First-principles data

Formula  System  Theory  Remark  Ru 3d5/2 binding energy shift relative to the substrate peak [eV]  Ru 3d5/2 BE shift from the substrate line (initial-state part only) [eV]  Final-state (screening) contribution to the Ru 3d5/2 binding energy shift from the substrate line [eV]
clean RuAl(110)  surface Ru atom (bonded to 6 Al and 4 Ru, and to Cl of the adsorbate; level with the adsorbate-free surface's top heavy atom; one of 4 alike) beside reacted PCl3 (split into P (on Al and Ru) and 3 × Cl (on Al and Ru)), surface coverage 1.00 nm⁻²  r²SCAN ΔSCF on r²SCAN+rVV10 geometries  its lab check passed, but had no case like this; other products may be lower  -0.01  0.06  -0.07